First-principles data

formula & symmetry & method & result \\
\hline
KHf2(AsO4)3 & R-3c & r²SCAN & mean K Bader volume 21.6 Å^3; mean Hf Bader volume 9.9 Å^3; mean As Bader volume 7.8 Å^3; mean O Bader volume 17.7 Å^3 \\
KH$_{3}$Se$_{2}$O$_{8}$ & P2$_{1}$/c & r²SCAN & mean K Bader volume 19.9 Å^3; mean H Bader volume 1.4 Å^3; mean Se Bader volume 8.5 Å^3; mean O Bader volume 18.0 Å^3 \\
Cu2AgAsTe4 & I-42m & r²SCAN+rVV10 & mean Ag Bader volume 24.5 Å^3; mean Cu Bader volume 16.7 Å^3; mean As Bader volume 24.4 Å^3; mean Te Bader volume 34.5 Å^3 \\
Ti$_{9}$C$_{4}$O$_{2}$ & P$\bar{3}$c1 & r²SCAN & mean Ti Bader volume 10.9 Å^3; mean C Bader volume 13.9 Å^3; mean O Bader volume 10.3 Å^3 \\
Cu$_{3}$Cr$_{2}$Sb$_{4}$ & P6$_{3}$/mmc & r²SCAN & mean Cr Bader volume 11.4 Å^3; mean Cu Bader volume 13.9 Å^3; mean Sb Bader volume 25.5 Å^3 \\
Tm-124 (Cu$_{4}$TmBa$_{2}$O$_{8}$) & - & r²SCAN & mean Ba Bader volume 22.1 Å^3; mean Tm Bader volume 11.8 Å^3; mean Cu Bader volume 11.0 Å^3; mean O Bader volume 12.4 Å^3 \\
Ni$_{4}$Co$_{3}$V & I4/mmm & r²SCAN & mean V Bader volume 9.0 Å^3; mean Co Bader volume 10.9 Å^3; mean Ni Bader volume 11.3 Å^3 \\
AgTmFr$_{2}$Cl$_{6}$ & Fm$\bar{3}$m & r²SCAN+rVV10 & mean Fr Bader volume 41.0 Å^3; mean Ag Bader volume 18.8 Å^3; mean Tm Bader volume 13.6 Å^3; mean Cl Bader volume 30.6 Å^3 \\
C$_{18}$H$_{28}$CoN$_{6}$O$_{12}$ & P$\bar{1}$ & r²SCAN+rVV10 & mean N Bader volume 12.4 Å^3; mean H Bader volume 5.2 Å^3; mean Co Bader volume 9.4 Å^3; mean C Bader volume 7.5 Å^3; mean O Bader volume 16.8 Å^3 \\
In$_{4}$ZnPd$_{2}$ & R$\bar{3}$m & r²SCAN & mean Pd Bader volume 21.7 Å^3; mean Zn Bader volume 17.4 Å^3; mean In Bader volume 22.2 Å^3 \\
GaCu$_{15}$ & P4/mmm & r²SCAN & mean Cu Bader volume 11.6 Å^3; mean Ga Bader volume 12.5 Å^3 \\
In$_{7}$Mg$_{5}$Sr & Imm2 & r²SCAN & mean Sr Bader volume 21.8 Å^3; mean Mg Bader volume 8.4 Å^3; mean In Bader volume 37.1 Å^3 \\
BaLaRh2N2 & P-4m2 & r²SCAN & mean Ba Bader volume 25.1 Å^3; mean La Bader volume 19.9 Å^3; mean Rh Bader volume 23.3 Å^3; mean N Bader volume 12.3 Å^3 \\
Mg$_{2}$Sc$_{6}$O & Fm$\bar{3}$m & r²SCAN & mean Sc Bader volume 19.6 Å^3; mean Mg Bader volume 15.2 Å^3; mean O Bader volume 12.8 Å^3 \\
GaSiSe$_{3}$ & C2/m & r²SCAN+rVV10 & mean Ga Bader volume 14.8 Å^3; mean Si Bader volume 8.8 Å^3; mean Se Bader volume 32.9 Å^3 \\
CoTl$_{4}$Br$_{6}$ & Cc & r²SCAN+U+rVV10 & mean Tl Bader volume 32.5 Å^3; mean Co Bader volume 13.7 Å^3; mean Br Bader volume 37.8 Å^3 \\